Task: estimate the r²SCAN with HSE06 band edges result for Si on V's site in ZnV2O6 (Pbcn) (remark: further charges may be stable).
Answer: (0/-) level relative to the valence band maximum 1.32 eV and (0/-) level's depth below the conduction band minimum 2.19 eV

Q: What does r²SCAN give for cubic Laves phase EuPt2(111) (half a plane of Pt termination above Eu)?
A: The perpendicular relaxation of the outermost platinum atoms away from the slab's central plane is -0.11 angstrom.

Task: estimate the r²SCAN+rVV10 with HSE06 band edges result for Cl on the S site in MoS2 (P63/mmc, hexagonal) (remark: further charges may be stable; The perfect crystal gains by a distortion that a defect or a carrier set off in another calculation, so it is probably unstable at 0 K, and these numbers are for the undistorted form).
Answer: unpaired electron count at charge +1 0.00 and unpaired electron count at charge 0 1

Task: estimate the r²SCAN result for Cu2CdGeSe3S(010) (Cm, monoclinic) (CuSe termination above CdGeSeS).
Answer: perpendicular relaxation of the outermost selenium atoms away from the slab's central plane 0.24 angstrom and perpendicular relaxation of the outermost copper atoms away from the slab's central plane -0.71 angstrom